Pd2AuCuSn4 (P-3m1)
functional: MACE-MPA-0 (machine-learned potential)
shear modulus (Hill average): 21.38 GPa
Young's modulus (Hill average): 58.98 GPa
elastic constant C11: 100.3 GPa
elastic constant C12: 78.82 GPa
elastic constant C13: 56.56 GPa
elastic constant C33: 150.3 GPa